Computed values

At the r2SCAN level, the (100) surface plane of orthorhombic AlAu2Sr2 (Fdd2) (slab thickness = 10.8 Å) shows a surface energy σ of 0.69 J/m². At the r2SCAN level, the (11-20) surface plane of trigonal Pt2LaSrP2 (P-3m1) (slab thickness = 8.3 Å) shows a surface energy σ of 1.21 J/m². At the r²SCAN+SOC level, the (100) surface plane of orthorhombic InAg2Au3 (Pmmn) (slab thickness = 7.2 Å) (remark: doubtful: it includes the strain energy of another functional's geometry) shows a surface energy σ of 0.78 J/m². Measurements on TiO2 (brookite, Pbca) find a mean surface energy of 1 J/m² (calorimetry). At the Buckingham (force field) level, the (010) surface plane of brookite (TiO2) (slab thickness = 13.8 Å) shows a surface energy σ of 2.18 J/m². At the optB88-vdW level, the (100) surface plane of tetragonal Ir8V (I4/mmm) (slab thickness = 8.1 Å) (remark: doubtful: it includes the strain energy of another functional's geometry) shows a surface energy σ of 3.25 J/m². At the HSE06 level, the (110) surface plane of tetragonal AuMgSr2 (P4/mmm) (slab thickness = 13.4 Å) (remark: doubtful: it includes the strain energy of another functional's geometry) shows a surface energy σ of 0.47 J/m². According to r2SCAN, the (100) surface plane of orthorhombic Bi3Pt2Mg8 (Cmmm) (slab thickness = 13.4 Å) (remark: doubtful: it includes the strain energy of another functional's geometry) has a surface energy σ of 0.54 J/m². At the HISS+SOC level, the (100) surface of InGa3Al2N6 (C2) (4.8 Å film) (remark: doubtful: it includes the strain energy of another functional's geometry) shows a surface energy σ of 2.26 J/m². At the r2SCAN level, the (001) surface plane of orthorhombic RuNb3 (Cmcm) (slab thickness = 9.0 Å) shows a surface energy σ of 2.54 J/m². At the PET-MAD-S 1.6 (machine-learned potential) level, the (100) surface plane of tetragonal Mg5Se4Te (I-4m2) (slab thickness = 8.6 Å) shows a surface energy σ of 0.50 J/m². According to PET-OMAD-S (machine-learned potential), the (001) surface of W2GeSi3 (P21/m) (7.9 Å film) has a surface energy σ of 2.51 J/m². At the GAM level, the (100) surface of Hf2Zr2CN (Cmmm) (3.8 Å film) (remark: doubtful: it includes the strain energy of another functional's geometry) shows a surface energy σ of 2.32 J/m².